| formula | system | functional | remark | result |
|---|---|---|---|---|
| otherwise uncovered silicon (001) surface with 2×1 periodicity | reaction SiCl3* → SiCl2* + Cl* (decomposition of an adsorbed fragment; the group's Cl moves to a surface Si atom that is two bonds from its site, and its Si atom bonds to a surface Si atom that is two bonds from its site) at the two atoms of one dimer (Si-SiCl3 and Si-Cl), 2.36 nm² cell | transition-state theory on RPBE//r2SCAN+rVV10 | r2SCAN+rVV10 missed its lab check on barriers; a state with two lone dangling bonds may have a lower, spin-polarized form | base-10 logarithm of the barrier-crossing rate constant in s⁻¹ at 400 °C 6.6; base-10 logarithm of the barrier-crossing rate constant in s⁻¹ at 600 °C 8.0; base-10 logarithm of the barrier-crossing rate constant in s⁻¹ at 800 °C 9.0; base-10 logarithm of the barrier-crossing rate constant in s⁻¹ at 1000 °C 9.6 |
| α-cristobalite SiO<sub>2</sub>(101) with 4.9 single Si-OH groups per nm² | reaction O-TaCl4* + BEt3 → O-TaEtCl3* + BEt2Cl (ligand swap with a co-reactant; following O-H* + TaCl5 → O-TaCl4* + HCl; the grafted Ta is bonded to one O and one OH of the surface), 1.63 nm² cell | transition-state theory on ωB97M-V//r2SCAN+rVV10 | not checked against measurements; a higher saddle may lie on the way | lg(k/s⁻¹), adsorbed state → TS, at 100 °C -3.4; lg(k/s⁻¹), adsorbed state → TS, at 200 °C 0.0; lg(k/s⁻¹), adsorbed state → TS, at 300 °C 2.2; lg(k/s⁻¹), adsorbed state → TS, at 400 °C 3.8 |
| otherwise hydrogen-covered silicon (001)-(2×1) surface | reaction H* + Br* → HBr(g) (recombinative desorption) at the two atoms of one dimer (Si-H and Ge-Br), 2.36 nm² cell | transition-state theory on ωB97M-V//r2SCAN+rVV10 | r2SCAN+rVV10 missed its lab check on barriers; the products lie above the transition state; the saddle may be that of another motion | base-10 logarithm of the barrier-crossing rate constant in s⁻¹ at 400 °C -4.6; base-10 logarithm of the barrier-crossing rate constant in s⁻¹ at 600 °C -0.2; base-10 logarithm of the barrier-crossing rate constant in s⁻¹ at 800 °C 2.5; base-10 logarithm of the barrier-crossing rate constant in s⁻¹ at 1000 °C 4.4 |